First-principles data

dissociation of adsorbed HI into H* and I* on Ru(0001) at an I precoverage of 5.9 nm⁻², simulation cell of 1.02 nm² in the surface plane by RPBE//rev-vdW-DF2 (remark: the saddle is mainly another motion than the bond's breaking) → reverse activation energy relative to the separately adsorbed products 1.25 eV
I loss from SiCl3I* to give SiCl3* and I* on the Si-terminated (111) facet of C54-type TiSi2 already carrying 8.8 Si adatoms per nm², simulation cell of 1.36 nm² in the surface plane by RPBE//rev-vdW-DF2 → reverse activation energy relative to the separately adsorbed products 1.49 eV, saddle-point energy with respect to the gaseous reactant 1.04 eV
MoOI3* dissociation to MoOI2* + I* on Si/Mo(110) with 14.3 Si atoms/nm², simulation cell of 1.12 nm² in the surface plane by r2SCAN+rVV10//rev-vdW-DF2 (remark: the same calculation in rev-vdW-DF2 missed its lab check on clean surfaces' barriers; the surface itself rearranges) → reverse activation energy relative to the separately adsorbed products 0.61 eV
MoBr2* dissociation into MoBr* and Br* on the Si-terminated (112) surface of tetragonal MoSi2 with 12.1 preadsorbed O atoms per nm², simulation cell of 1.24 nm² in the surface plane by RPBE//rev-vdW-DF2 (remark: the surface itself rearranges; the layer rearranges into a higher form than its reference, and a lower one may exist; the layer has a lower arrangement that the search missed; the saddle has no imaginary mode on a rigid slab; may include a further rebuilding of the surface; the products may have a lower form, or attract) → reverse activation energy relative to the separately adsorbed products 1.23 eV